DFT results

Task: estimate the r²SCAN result for Li4Ge [P213].
Answer: electron effective mass m* 0.40 m_e

Task: estimate the r²SCAN result for MgPd6Cu [P4/mmm].
Answer: zz component of the Mg electric-field-gradient tensor in its principal axis system -0.04 ×10²¹ V/m², zz component of the Cu electric-field-gradient tensor in its principal axis system -0.32 ×10²¹ V/m², EFG asymmetry (Cu) 0.00, Cu quadrupolar coupling magnitude 1.73 MHz and highest ν_NQR(Cu) 0.864 MHz